Formula & Case & Functional & Remark & E$_T$,vert(+2→+1) − E$_V$(InP) [eV] & Structural relaxation energy after vertical charging, q = +2 to q = +1 [eV] & ΔQ between the relaxed geometries of charge states +2 and +1 [amu^½ Å] \\
\hline
near-interface In vacancy at Al$_2$O$_3$ on In-terminated InP(001) & 1.2 Å into the InP from interface 1, the upper cation-terminated (001) face of InP against Al2O3, at a site bonded to 2 O + 2 P & HSE06 & one site in one model; a metastable level; the defect moves or rebonds away from this site; includes a wider rearrangement of the stack; not converged with the cell's size; a charge may be bound only by the small cell; this method missed its lab check; includes rebonding & 1.15 & 0.94 & 24.4 \\